Simulation summary

Crystal & Symmetry & Case & Functional & Remark & Result \\
\hline
gallium monoarsenide & F$\bar{4}$3m & intrinsic stacking fault on (111), under 3% tensile strain along the plane's normal, counting the work against that constant stress & r²SCAN & - & normal displacement across the fault (positive for expansion) 0.024 angstrom; −eΔφ across the fault, going toward the cation face (φ = electrostatic potential) -0.001 eV \\
defect complex of an oxygen vacancy and an added hydrogen atom near the a-SiO$_2$/a-InGaZnO$_4$ heterointerface (model 2) & - & 0.5 Å into the amorphous SiO2 from interface 2 & HSE06 & one site in one model; the passivant doesn't stay bonded at the defect; its depth differs with its charge; this method missed its lab check & trap energy E$_T$ − E$_V$ for the +3/+1 transition, with respect to the a-InGaZnO$_4$ valence band 2.22 eV \\
alpha-quartz SiO2 & P3221 & interstitial B, charge +3, C2 symmetry, local vibrational mode: the 2nd highest of 4, in a phonon gap & RPBE at r2SCAN's lattice & its lab check passed, but had no case like this & harmonic wavenumber 921 1/cm \\
the gas-phase ion-pair formation e⁻ + InMe2(OH) → InMe2⁺ + OH⁻ + e⁻ & - & - & B2GP-PLYP-D3(BJ)//ωB97X-D3(BJ) & not checked against measurements & reaction threshold energy from thermochemistry at 0 K 8.02 eV \\
diamond cubic Si & Fd-3m & B on Si's site next to Zn on Si's site, in its lowest form at each charge & r²SCAN & the spin is unsure & P$_{min}$ (q = 0), lowest principal value of the elastic dipole tensor P$_{ij}$ (P > 0 for expansion) -8.1 eV; median of the three elastic dipole tensor eigenvalues for the defect with charge 0 (positive when the crystal tends to expand) -7.7 eV; largest eigenvalue of the defect force-dipole tensor at charge 0 (positive when the defect expands the lattice) -1.2 eV \\
Al(CH$_3$)$_2$* + CoCl$_2$* -> Al(CH$_3$)$_2$Cl* + CoCl* on Al/Co-terminated CoAl (110) & - & - & RPBE//rev-vdW-DF2 & the saddle has no imaginary mode on a rigid slab; close to its periodic image, so may depend on the cell's size; a lower path, on which other bonds change too, may exist; the barrier may be too low, as DFT didn't follow the whole path & activation barrier with respect to the separately adsorbed reactants 0.42 eV \\
SiCl$_3$I* → SiCl$_3$* + I* on the Si-terminated CoSi$_2$(111) surface & - & - & harmonic transition-state theory on RPBE//rev-vdW-DF2 & the reactant is unbound in this method, so this means little & base-10 logarithm of the forward reaction rate constant in s⁻¹ at 200 °C 4.8; base-10 logarithm of the forward reaction rate constant in s⁻¹ at 300 °C 6.2; base-10 logarithm of the forward reaction rate constant in s⁻¹ at 400 °C 7.2 \\
the gas-phase dissociative ionization e⁻ + PHBr2 → PBr2⁺ + H + 2 e⁻ & - & - & ωB97M-V//ωB97X-D3(BJ) & not checked against measurements & reaction threshold energy from thermochemistry at 0 K 11.43 eV \\